Simulation summary

## kotoite-type Mn₃(BO₃)₂
r²SCAN+U results
highest phonon frequency: 1376 cm-1
highest longitudinal phonon frequency at gamma: 1375 cm-1
mean phonon frequency: 472 cm-1
Debye temperature of the mean phonon frequency: 905 K
widest phonon gap: 237 cm-1
zero point energy: 87.8 meV/atom